Calculated properties

CaCs₂I₂Cl₂ in No. 139; r2SCAN+D3(BJ) (remark: doubtful); mean electron mass 0.51 m_e
Ba₂Se₃S in No. 1; MACE-MPA-0 (machine-learned potential); volume 33.4 Å³/atom